DFT results

Within PBEsol ΔSCF on r2SCAN+rVV10 geometries, a surface Mo atom (bonded to 10 Mo, and to N of the adsorbate; 0.1 Å above the adsorbate-free surface's top heavy atom; one of 3 alike) beside the adsorbed product of the step NMe2* → NMe* + CH3* (earlier: NMe2 is adsorbed alone) on pristine Mo(110) (adsorbate coverage of 0.89 per nm²) (remark: its lab check passed, but had no case like this; the product may have lower forms) is found to have a Mo 3d5/2 core-level binding energy (CLBE, Fermi-level reference, aligned to one measured peak) of 227.84 eV and an EB(Mo 3d5/2) − EB(substrate Mo 3d5/2) of -0.06 eV.
Within r2SCAN ΔSCF on r2SCAN+rVV10 geometries, a Mo atom (in ClMoO2; bonded to 2 O and Cl, and to 2 O of the surface) of the adsorbed product of the step O-H* + MoO2Cl2 → O-MoO2Cl* + HCl on AlN(10-10) slab with each top Al terminated by a single OH and each top N by a single H (adsorbate coverage of 1.08 per nm²) (remark: its lab check passed, but had no case like this; the surface is metastable, as it has a lower form; its calibration, in a metal, may not carry over; the product may have lower forms; less sure, as electrons probably drifted into a level that the hole pulls down; functionals disagree widely; less sure for a transition metal in a compound) is found to have a Mo 3d5/2 binding energy (referenced to the vacuum level of the adsorbate-free surface, calibrated to one measured line) of 237.37 eV.
A Mo atom (bonded to O and 4 Cl, and to Al and Ru of the surface) of intact adsorbed MoOCl4 on clean RuAl(110) surface (adsorbate coverage of 1.00 per nm²) was studied in PBEsol ΔSCF on r2SCAN+rVV10 geometries (remark: its lab check passed, but had no case like this; its calibration, in a metal, may not carry over; at best metastable, as a reacted form is lower; less sure for a transition metal in a compound), where its Mo 3d5/2 core-level binding energy (CLBE, Fermi-level reference, aligned to one measured peak) equals 228.53 eV.
Within PBEsol ΔSCF on r2SCAN+rVV10 geometries, a Mo atom (bonded to 6 C) of intact adsorbed Mo(CO)6 on hydroxylated monoclinic HfO2(-111), with 2.3 terminal OH and 2.3 bridging OH per nm² (coverage 0.76 per nm²) (remark: its lab check passed, but had no case like this; its calibration, in a metal, may not carry over; a bond of the surface opens; less sure for a transition metal in a compound) is found to have a Mo 3d5/2 binding energy (referenced to the vacuum level of the adsorbate-free surface, calibrated to one measured line) of 233.13 eV.
Within r2SCAN ΔSCF on r2SCAN+rVV10 geometries, a Mo atom (in C2H5Cl3Mo; bonded to C and 3 Cl, and to O of the surface) of the adsorbed product of the step O-MoCl4* + BEt3 → O-MoEtCl3* + BEt2Cl (earlier: MoCl5 binds at O-H and loses Cl as HCl) on silanol-terminated SiO2 (α-cristobalite, (101) face) with 4.9 single ≡Si–OH sites per nm² (adsorbate coverage of 0.61 per nm²) (remark: its lab check passed, but had no case like this; its calibration, in a metal, may not carry over; the product may have lower forms; about the mean of a spin-split line; functionals disagree widely; less sure for a transition metal in a compound) is found to have a Mo 3d5/2 binding energy (referenced to the vacuum level of the adsorbate-free surface, calibrated to one measured line) of 237.69 eV.
Within r2SCAN ΔSCF on r2SCAN+rVV10 geometries, a Mo atom (in C5MoO5; bonded to 5 C, and to 2 Pt of the surface) of the adsorbed product of the step Mo(CO)6 → Mo(CO)5* + CO* on bare Pt(111) (coverage 0.94 per nm²) (remark: its lab check passed, but had no case like this; the program warned about the relaxation's electronic state; its calibration, in a metal, may not carry over; the product may have lower forms; less sure for a transition metal in a compound) is found to have a Mo 3d5/2 core-level binding energy (CLBE, Fermi-level reference, aligned to one measured peak) of 227.68 eV.